amorphous SiO2 with 4.1 OH per nm², etch step (*O)3Si(OH) + HCl(g) → (*O)3SiCl + H2O(g) (HCl replacing OH), at a site where one Si atom starts bonded to O at 1.59, O at 1.61, O at 1.64, O at 1.65 Å, 1.45 nm² cell
functional: ωB97M-V//r²SCAN+rVV10
remark: r2SCAN+rVV10 missed its lab check on barriers; a lower path may exist; one patch of a glass that a learned potential made; one site of one small amorphous model; the surface is metastable, as it has a lower form
intrinsic activation energy (relative to the adsorbed reactant): 1.27 eV
apparent activation barrier relative to the separated reactants: 0.86 eV
barrier for the reverse step, starting from the adsorbed products: 0.62 eV